AlB2-type B₂Lu by r2SCAN => formation energy from the elements -0.77 eV atom⁻¹
Cl₈NaNp₂ (P1̄) by r2SCAN+rVV10 => formation energy from the elements -2.27 eV atom⁻¹
BiCa₂O₅Zn (Cmc2₁) by r2SCAN => formation energy from the elements -2.10 eV atom⁻¹
W4FeIr5 (P4/mmm) by r2SCAN => formation energy from the elements -0.26 eV atom⁻¹